formula	symmetry	theory	ΔH_f [eV atom⁻¹]
Sc2PdAgGa4	Amm2	r²SCAN	-0.60